First-principles data

BaIrGe [P2_13], (0 0 1) surface, 10.1 Å thin film by vdW-DF → electron work function 2.15 eV
Ti2PtAgAl2 [P-6m2], (11-20) surface, 6.6 Å thin film by GGA-PBEsol → electron work function 4.75 eV
NbNiSi2 [P4/nmm], (1 0 0) surface, 3.5 Å thin film by HISS (remark: doubtful) → electron work function 4.71 eV
VPdS2 [P-6m2], (11-20) surface, 4.6 Å film by GGA-PBEsol → electron work function 4.76 eV
NbPd [P4/mmm], (1 0 1) surface, 13.8 Å thin film by GGA-PBEsol → electron work function 4.77 eV
SrLa3Zn2 [P4/mmm], (1 0 1) surface, 14.5 Å thin film by HSE → electron work function 2.99 eV
Ni3Sb2As2 [P2_1/c], (0 1 0) surface, 12.7 Å thin film by HISS → electron work function 5.01 eV
Ni3C [P6_322], (11-20) surface, 6.8 Å thin film by r2SCAN+rVV10 → electron work function 4.64 eV
Mn2FeGe [F-43m], (1 1 0) surface, 4.0 Å thin film by HISS (remark: doubtful) → electron work function 4.15 eV
Ti6C2O [P4_2/mnm], (0 0 1) surface, 9.2 Å thin film by GGA-PBEsol → electron work function 3.28 eV
Pd3In2Sb [Cmcm], (1 0 0) surface, 12.2 Å thin film by GGA-PBEsol → electron work function 4.40 eV
TiRuFeGe [F-43m], (1 1 0) surface, 4.2 Å thin film by PBEsol+SOC → electron work function 4.24 eV
Y3Au2Zn3, (010)-oriented slab, thickness: approx. 10 Å, indexing: ordered cell, substitution: Gd for outermost Y by HSE → electron work function 3.12 eV
TiAu3Zn3 [R-3], (10-11) surface, 11.0 Å film by GGA-PBEsol → electron work function 4.53 eV
YZrAs [I4/mmm], (1 0 0) surface, 4.0 Å thin film by r2SCAN+D3(BJ) → electron work function 3.46 eV
Sc2HfRu3 [P4/mmm], (1 0 1) surface, 6.0 Å thin film by rev-vdW-DF2 (remark: doubtful) → electron work function 3.83 eV
WMoC [Pca2_1], (1 0 0) surface, 12.1 Å thin film by r²SCAN → electron work function 4.22 eV
Y3PdCu2 [P4/mmm], (1 0 1) surface, 9.8 Å thin film by HSE → electron work function 3.44 eV
Zr2ZnAl, (010)-oriented slab, thickness: approx. 8 Å, indexing: ordered cell, substitution: Ga for outermost Al by HSE → electron work function 3.24 eV
Sc5Pt4Ga [P4/mmm], (1 1 0) surface, 9.3 Å thin film by SG4 → electron work function 3.67 eV
ZrTiSi, (001) film, about 7 Å thick (on the ordered crystal's own axes), with V for the outermost Zr by PBEsol+SOC → electron work function 4.37 eV
Ca2ZnGa6 [C2/m], (110) surface, 5.0 Å film by r2SCAN+D3(BJ) → electron work function 2.76 eV
Ti3Mo2Pt [Cmmm], (0 1 0) surface, 13.2 Å thin film by MS-PBEl → electron work function 4.21 eV
Pt2Pd3Cu [P4/mmm], (1 1 0) surface, 3.9 Å thin film by r²SCAN → electron work function 5.31 eV